DFT results

PtTiO4 (I41md) by DD-r²SCANH with spin-orbit coupling -> bandgap difference (lowest direct − fundamental, DD-r2SCANH) 0.04 eV
Ge2Li7O10V (Cm) by DD-r²SCANH with spin-orbit coupling -> bandgap difference (lowest direct − fundamental, DD-r2SCANH) 0.07 eV
Cu2O2Sr (I41/amd) by DD-r²SCANH with spin-orbit coupling -> bandgap difference (lowest direct − fundamental, DD-r2SCANH) 0.00 eV
LiNaO2Zn (P3m1) by DD-r²SCANH with spin-orbit coupling -> bandgap difference (lowest direct − fundamental, DD-r2SCANH) 0.00 eV
cation-ordered wurtzite N4WZn3 by DD-r²SCANH with spin-orbit coupling -> bandgap difference (lowest direct − fundamental, DD-r2SCANH) 0.18 eV
LiCa2C3H (P4/mbm) by DD-r²SCANH -> bandgap difference (lowest direct − fundamental, DD-r2SCANH) 0.39 eV
Sr3O(O2)2 (C2/m) by DD-r²SCANH with spin-orbit coupling -> bandgap difference (lowest direct − fundamental, DD-r2SCANH) 0.02 eV
thorium germanate (I41/a) by DD-r²SCANH with spin-orbit coupling -> bandgap difference (lowest direct − fundamental, DD-r2SCANH) 0.00 eV
RbCaF3 (Pnma) by DD-r²SCANH with spin-orbit coupling -> bandgap difference (lowest direct − fundamental, DD-r2SCANH) 0.00 eV
Al2Ga3P3S3 (Pmm2) by DD-r²SCANH with spin-orbit coupling -> bandgap difference (lowest direct − fundamental, DD-r2SCANH) 0.08 eV
AlWO4 (C2/m) by DD-r²SCANH with spin-orbit coupling -> bandgap difference (lowest direct − fundamental, DD-r2SCANH) 0.04 eV
AgCsTe (P4/nmm) by DD-r²SCANH with spin-orbit coupling -> bandgap difference (lowest direct − fundamental, DD-r2SCANH) 0.08 eV
potassium fluorogermanate (P63mc) by DD-r²SCANH with spin-orbit coupling -> bandgap difference (lowest direct − fundamental, DD-r2SCANH) 0.00 eV
MgCd(SCN)4 (Pc) by DD-r²SCANH with spin-orbit coupling -> bandgap difference (lowest direct − fundamental, DD-r2SCANH) 0.02 eV
As2O6Pb (P-31m) by DD-r²SCANH with spin-orbit coupling -> bandgap difference (lowest direct − fundamental, DD-r2SCANH) 0.37 eV
LiInRh4O8 (F-43m) by DD-r²SCANH with spin-orbit coupling -> bandgap difference (lowest direct − fundamental, DD-r2SCANH) 0.00 eV
sodium fluoroborate (I41/a) by DD-r²SCANH -> bandgap difference (lowest direct − fundamental, DD-r2SCANH) 0.12 eV
YHSe (P63/mmc) by DD-r²SCANH with spin-orbit coupling -> bandgap difference (lowest direct − fundamental, DD-r2SCANH) 0.00 eV
Hf3O8Si (Cm) by DD-r²SCANH with spin-orbit coupling -> bandgap difference (lowest direct − fundamental, DD-r2SCANH) 0.26 eV
Tl3TaO4 (Imm2) by DD-r²SCANH with spin-orbit coupling -> bandgap difference (lowest direct − fundamental, DD-r2SCANH) 0.52 eV
Sc2WO6 (P321) by DD-r²SCANH with spin-orbit coupling -> bandgap difference (lowest direct − fundamental, DD-r2SCANH) 0.11 eV
KBaNbO4 (P4/nmm) by DD-r²SCANH with spin-orbit coupling -> bandgap difference (lowest direct − fundamental, DD-r2SCANH) 0.15 eV
rubidium niobate (R3m) by DD-r²SCANH with spin-orbit coupling -> bandgap difference (lowest direct − fundamental, DD-r2SCANH) 0.80 eV
rhombohedral BaTiO3 (R3m) by DD-r²SCANH with spin-orbit coupling -> bandgap difference (lowest direct − fundamental, DD-r2SCANH) 0.26 eV
LaNbO4 (Cmc21) by DD-r²SCANH with spin-orbit coupling -> bandgap difference (lowest direct − fundamental, DD-r2SCANH) 0.19 eV
ordered Sr0.5Ca0.5Al2Se4 (P422) by DD-r²SCANH with spin-orbit coupling -> bandgap difference (lowest direct − fundamental, DD-r2SCANH) 0.00 eV
CuIIn2Se3 (P1) by DD-r²SCANH with spin-orbit coupling -> bandgap difference (lowest direct − fundamental, DD-r2SCANH) 0.00 eV
K3PdH3 (P4/mbm) by DD-r²SCANH with spin-orbit coupling -> bandgap difference (lowest direct − fundamental, DD-r2SCANH) 0.00 eV
BiIInSe2 (R3m) by DD-r²SCANH with spin-orbit coupling -> bandgap difference (lowest direct − fundamental, DD-r2SCANH) 0.00 eV
Li2HfN2 (P-3m1) by DD-r²SCANH with spin-orbit coupling -> bandgap difference (lowest direct − fundamental, DD-r2SCANH) 0.88 eV
Al3C3Y (P63/mmc) by DD-r²SCANH with spin-orbit coupling -> bandgap difference (lowest direct − fundamental, DD-r2SCANH) 1.06 eV
CsFI2O5 (Cm) by DD-r²SCANH with spin-orbit coupling -> bandgap difference (lowest direct − fundamental, DD-r2SCANH) 0.04 eV